Calculated properties

In experiments on IrAsTe (pyrite-type derivative), the density is 11.19 g/cm³ (298 K, X-ray density).
Q: What does r2SCAN+rVV10 give for IrAsTe [P2_13, no. 198]?
A: The density is 11.09 g/cm³, the energy above competing phases is -65 meV/atom and the cohesive energy is 4.90 eV/atom.

Q: What does DFT (r2SCAN) give for BAs [P42/mnm]?
A: The formation energy is 0.0 eV per atom.